First-principles data

r²SCAN gives Y3CuAl3Sn2 (P-62m, No. 189) a plasma energy ħω_p of 3.64 eV, an rms Fermi velocity ⟨v_F²⟩^(1/2) of 5.49 ×10⁵ m/s, a resistivity–mean free path product (ρλ) of 21.1 ×10⁻¹⁶ Ω m², a min. plasma freq. of 3.26 eV, a plasma frequency along the direction where it is highest of 3.81 eV and a resistivity–mean free path product along the best axis of 19.2 ×10⁻¹⁶ Ω m².

r²SCAN predicts that Mg3Ni4In (P4/mmm) has a plasma energy ħω_p of 5.58 eV, an rms Fermi velocity ⟨v_F²⟩^(1/2) of 5.68 ×10⁵ m/s, a resistivity–mean free path product (ρλ) of 11.1 ×10⁻¹⁶ Ω m², a min. plasma freq. of 5.37 eV, a plasma frequency along the direction where it is highest of 5.68 eV and a resistivity–mean free path product along the best axis of 10.9 ×10⁻¹⁶ Ω m².

r²SCAN gives CaMnRhAs2 (I-4m2, No. 119) a plasma energy ħω_p of 2.66 eV, an rms Fermi velocity ⟨v_F²⟩^(1/2) of 3.55 ×10⁵ m/s, a resistivity–mean free path product (ρλ) of 25.7 ×10⁻¹⁶ Ω m², a min. plasma freq. of 2.39 eV, a plasma frequency along the direction where it is highest of 2.79 eV and a resistivity–mean free path product along the best axis of 23.0 ×10⁻¹⁶ Ω m².

r²SCAN predicts that ScPtCu4 (F-43m) has a plasma energy ħω_p of 4.62 eV, an rms Fermi velocity ⟨v_F²⟩^(1/2) of 3.65 ×10⁵ m/s and a resistivity–mean free path product (ρλ) of 10.6 ×10⁻¹⁶ Ω m².

r²SCAN gives CaFe2Al9 (P6/mmm) a plasma energy ħω_p of 2.59 eV, an rms Fermi velocity ⟨v_F²⟩^(1/2) of 5.82 ×10⁵ m/s, a resistivity–mean free path product (ρλ) of 45.9 ×10⁻¹⁶ Ω m², a min. plasma freq. of 2.33 eV, a plasma frequency along the direction where it is highest of 3.04 eV and a resistivity–mean free path product along the best axis of 29.7 ×10⁻¹⁶ Ω m².

r²SCAN predicts that Ta2V3Si (P6_3/mmc, No. 194) has a plasma energy ħω_p of 3.44 eV, an rms Fermi velocity ⟨v_F²⟩^(1/2) of 2.75 ×10⁵ m/s, a resistivity–mean free path product (ρλ) of 12.5 ×10⁻¹⁶ Ω m², a min. plasma freq. of 3.11 eV, a plasma frequency along the direction where it is highest of 4.02 eV and a resistivity–mean free path product along the best axis of 9.38 ×10⁻¹⁶ Ω m².

r²SCAN predicts that ScZn2Ge2 (Cmcm) has a plasma energy ħω_p of 5.04 eV, an rms Fermi velocity ⟨v_F²⟩^(1/2) of 8.02 ×10⁵ m/s, a resistivity–mean free path product (ρλ) of 16.6 ×10⁻¹⁶ Ω m², a min. plasma freq. of 4.00 eV, a plasma frequency along the direction where it is highest of 5.62 eV and a resistivity–mean free path product along the best axis of 13.9 ×10⁻¹⁶ Ω m².

r²SCAN predicts that La2YGe2 (P4/mbm) has a plasma energy ħω_p of 1.47 eV, an rms Fermi velocity ⟨v_F²⟩^(1/2) of 3.08 ×10⁵ m/s, a resistivity–mean free path product (ρλ) of 78.1 ×10⁻¹⁶ Ω m², a min. plasma freq. of 1.36 eV, a plasma frequency along the direction where it is highest of 1.67 eV and a resistivity–mean free path product along the best axis of 63.9 ×10⁻¹⁶ Ω m².

r²SCAN predicts that Zr3TaN4 (R-3m, No. 166) has a plasma energy ħω_p of 7.91 eV, an rms Fermi velocity ⟨v_F²⟩^(1/2) of 9.14 ×10⁵ m/s, a resistivity–mean free path product (ρλ) of 7.48 ×10⁻¹⁶ Ω m², a min. plasma freq. of 7.84 eV, a plasma frequency along the direction where it is highest of 7.95 eV and a resistivity–mean free path product along the best axis of 7.24 ×10⁻¹⁶ Ω m².

r²SCAN predicts that Sr2MgAu4In3 (P-4m2, No. 115) has a plasma energy ħω_p of 4.69 eV, an rms Fermi velocity ⟨v_F²⟩^(1/2) of 6.25 ×10⁵ m/s, a resistivity–mean free path product (ρλ) of 15.0 ×10⁻¹⁶ Ω m², a min. plasma freq. of 4.09 eV, a plasma frequency along the direction where it is highest of 4.96 eV and a resistivity–mean free path product along the best axis of 13.0 ×10⁻¹⁶ Ω m².

r²SCAN predicts that ScHf2Co3 (P-3m1, No. 164) has a plasma energy ħω_p of 4.22 eV, an rms Fermi velocity ⟨v_F²⟩^(1/2) of 5.22 ×10⁵ m/s, a resistivity–mean free path product (ρλ) of 15.0 ×10⁻¹⁶ Ω m², a min. plasma freq. of 4.01 eV, a plasma frequency along the direction where it is highest of 4.33 eV and a resistivity–mean free path product along the best axis of 14.3 ×10⁻¹⁶ Ω m².

r²SCAN gives SrPdAs (P-6m2, No. 187) a plasma energy ħω_p of 4.70 eV, an rms Fermi velocity ⟨v_F²⟩^(1/2) of 6.42 ×10⁵ m/s, a resistivity–mean free path product (ρλ) of 17.0 ×10⁻¹⁶ Ω m², a min. plasma freq. of 0.62 eV, a plasma frequency along the direction where it is highest of 5.74 eV and a resistivity–mean free path product along the best axis of 11.5 ×10⁻¹⁶ Ω m².

r²SCAN gives Ti3Cu (P4/mmm, No. 123) a plasma energy ħω_p of 2.94 eV, an rms Fermi velocity ⟨v_F²⟩^(1/2) of 2.82 ×10⁵ m/s, a resistivity–mean free path product (ρλ) of 17.7 ×10⁻¹⁶ Ω m², a min. plasma freq. of 2.71 eV, a plasma frequency along the direction where it is highest of 3.05 eV and a resistivity–mean free path product along the best axis of 15.8 ×10⁻¹⁶ Ω m².

r²SCAN predicts that Zr3RhPtAuZn3 (P-6, No. 174) has a plasma energy ħω_p of 3.22 eV, an rms Fermi velocity ⟨v_F²⟩^(1/2) of 3.82 ×10⁵ m/s, a resistivity–mean free path product (ρλ) of 19.4 ×10⁻¹⁶ Ω m², a min. plasma freq. of 2.43 eV, a plasma frequency along the direction where it is highest of 4.39 eV and a resistivity–mean free path product along the best axis of 11.1 ×10⁻¹⁶ Ω m².

r²SCAN predicts that La6Ge3N2 (I4/mmm, No. 139) has a plasma energy ħω_p of 1.05 eV, an rms Fermi velocity ⟨v_F²⟩^(1/2) of 2.33 ×10⁵ m/s, a resistivity–mean free path product (ρλ) of 114 ×10⁻¹⁶ Ω m², a min. plasma freq. of 0.52 eV, a plasma frequency along the direction where it is highest of 1.23 eV and a resistivity–mean free path product along the best axis of 84.9 ×10⁻¹⁶ Ω m².

r²SCAN predicts that Sc6P5S (C2/m, No. 12) has a plasma energy ħω_p of 3.53 eV, an rms Fermi velocity ⟨v_F²⟩^(1/2) of 7.27 ×10⁵ m/s, a resistivity–mean free path product (ρλ) of 29.0 ×10⁻¹⁶ Ω m², a min. plasma freq. of 3.46 eV, a plasma frequency along the direction where it is highest of 3.63 eV and a resistivity–mean free path product along the best axis of 27.4 ×10⁻¹⁶ Ω m².